According to rev-vdW-DF2, Ti(CH2)Cl3(ads) → TiCl3(ads) + CH2(ads) on C49-TiSi2(021) (Si termination, a < c < b) has a Ti-C distance in the transition state (breaking bond) of 3.02 Å, a magnitude of the transition state's imaginary frequency (rigid slab) of 57 cm-1, a net Bader charge on the adsorbate in the transition state of -1.01 e and a zero-point correction to the forward barrier of -0.01 eV.